Computed values

VF₄ (P2₁/c) / r2SCAN+rVV10 / highest magnetic moment on any atom: 0.74 μ_B / magnetic polarization J: 0.00 T / energy by which FM order is favored over the best competing order: -7 meV per magnetic atom
KNiO2 (C2/m) / r2SCAN+U / modulus of rigidity: 20 GPa / Young's modulus: 51 GPa
Li₃SrSiO₃N (P1̄) / DFT-r2SCAN / average volume per atom: 10.9 Å³/atom
Mg₁₂Zn₃TcTe₁₆ (I4̄3m) / r2SCAN+rVV10 / mass per unit volume: 4.21 g/cm^3 / energy relative to competing phases: 82 meV/atom / cohesive energy of the solid: 3.10 eV atom⁻¹
OsInGa (Fdd2), (113) surface / r2SCAN+rVV10 (remark: may be polar) / surface formation energy: 1.52 J/m²
ZrTi₃N₄ (Cmmm) / DFT-r2SCAN / elongation of the crystal's equilibrium form: 1.03 / flatness of the equilibrium crystal shape: 1 / weighted surface energy γ̄ (Wulff shape): 1.46 J/m² / formation energy ΔEf for a 5 nm crystallite: -1.754 eV atom⁻¹ / sphericity of the equilibrium crystal shape: 0.81
Mg₂₂Ti₆O₂₇ (P2/m) / DD-RSH-CAM / calculated band-gap energy: 2.35 eV
Cu₄Se₅S (Pmmn) / DFT-r2SCAN / heat of formation: -0.11 eV atom⁻¹